According to PBE0-D3(BJ)/SMD//B3LYP-D4, the aqueous cleavage of the Si-N bond of Si(OH)3-NHSiH3 (a cluster model of silicon nitride) by water (helped by NH3) (3 further explicit waters, etchant at 1 mol/L, associative path) (remark: this method missed its lab check) has a Gibbs energy of the reactant complex relative to the separated reactants (25 °C) of 16.2 kJ/mol, a Gibbs energy of the first transition state relative to the separated reactants (Si-O forms, 25 °C) of 60.3 kJ/mol, a Gibbs energy of the first intermediate relative to the separated reactants (adduct, 25 °C) of 54.4 kJ/mol, a Gibbs energy of the second intermediate relative to the separated reactants (adduct, 25 °C) of 42.1 kJ/mol, a Gibbs energy of the third transition state relative to the separated reactants (H transfer, 25 °C) of 53.7 kJ/mol and a Gibbs energy of the third intermediate relative to the separated reactants (adduct, 25 °C) of 32.9 kJ/mol.

According to ωB97M-V//PBE0-D3(BJ), the gas-phase reaction CH3CHNC(CH3)NC(CH2)CH3 → CH3CHNC(CH3)NH + CH2CCH2 (remark: not checked against measurements) has a reaction enthalpy at 298 K of 133.9 kJ/mol.